Simulation summary

When the (110) surface of Nb3Cr (Fm-3m) (6.7 Å film) is calculated with SOGGA, the γ_surf is 2.67 J/m².
We ran r2SCAN on an Ag2HgSiSe4(100) slab (No. 121) (film thickness 8.8 Å) and found that its γ_surf is 0.48 J/m².